Simulation summary

At the r²SCAN level, a Pb dopant on an In site (next to 3 Pd, 2 Pt and 6 Ti) in Ti2PtPdIn2 in #187 (substitution level 1/12) shows a density of states within about 0.4 eV of the Fermi level of 0.714 states/eV per atom.
According to r²SCAN+SOC, an Al dopant on an In site in Y4Zn3In in #166 (substitution level 1/4) has a density of states within about 0.4 eV of the Fermi level of 0.692 states/eV per atom.
At the r²SCAN level, a Be dopant on an Au site in A15 Ta3Au in #223 (substitution level 1/8) shows a lattice constant a of 5.193 Å, a mean distance from the doped site to its 12 nearest neighbours of 2.795 Å and a change in volume per atom of -0.996 %.
At the GGA-PBEsol level, the (10-10) surface of Sc4Ag2InAl in R-3m (7.0 Å film) shows a surface energy of 1.48 J/m².
At the OFR2 level, Co8AlB3 in #89 (remark: doubtful: it includes the strain energy of another functional's geometry) shows a formation energy of -0.13 eV per atom.
At the HISS level, the (100) surface of EuI2 in Pnma (12.1 Å film) shows an electron affinity of 2.45 eV.
According to HSE, the (100) surface of Ti2Nb5Mo in I4/mmm (11.4 Å film) has a calculated band gap of 0.00 eV.
According to HSE, La2Fe2P2N in #12 has a density of states within about 0.2 eV of the Fermi level of 0.468 states/eV per atom.
At the N12 level, a (010)-oriented surface of ordered CdS0.2Te0.8 in #8 (d_slab = 9.0 Å) shows an electron affinity of 3.68 eV.
According to r²SCAN, neutral As on the Pt site in YPtAs in #194 (36-atom supercell, elemental reference states) has a formation energy of 2.44 eV.
At the SevenNet-l3i5+D3(BJ) (machine-learned potential) level, SrB2PbS6 in P-1 shows a volume of 23.0 Å³ per atom.
According to MS0, a (110)-oriented surface of AuO in #88 (d_slab = 7.2 Å) has an electron affinity of 6.09 eV.
According to GGA-PBEsol, a (100)-oriented surface of ordered Mg0.4Cd0.6Te in #5 (d_slab = 15.3 Å) has a surface energy of 0.54 J/m².
According to BLYP, TiRuSi in #62 has a density of states within about 0.4 eV of the Fermi level of 0.580 states/eV per atom.
According to GGA-PBEsol, a (001)-oriented surface of Pd2AuCu2 in #12 (d_slab = 8.6 Å) has a calculated band gap of 0.00 eV.
At the r²SCAN level, neutral Rb on the Ag site in RbKAgP in #11 (calculated in a cell of 32 atoms) shows a largest shift of a host atom of 0.479 Å.